We ran LC-ωPBE-D3(BJ)/SMD//B3LYP-D4 on the aqueous oxidation of the Si-Sb bond of SiH2(OH)-SbH2 (a cluster model of antimony-doped silicon) by H2O2 with HCl (1 mol dm⁻³ preassociated etchant, 3 further water molecules treated explicitly, oxidation in more than one elementary step) (remark: this method missed its lab check; the change with temperature is unreliable) and found that its per-bond log10 TST rate (rate in s⁻¹) for 1 M preassociated etchant at T = 80 °C is -5.3.
We ran rev-vdW-DF2 on the band of the bend of OH bonded to Hf and In (the lower in wavenumber of 2 such; one mode per cell) at the reacting site before the step O-H* + O-HfCl3* → (O)2HfCl2* + HCl (earlier: HfCl4 binds at O-H and loses Cl as HCl) on amorphous InGaZnO4 surface model (OH coverage = 6.9 nm⁻²) (1.2 nm² surface cell) (remark: not checked against measurements; one small patch, and a learned potential made the glass) and found that its infrared intensity per cell for polarization perpendicular to the surface is 48 km/mol.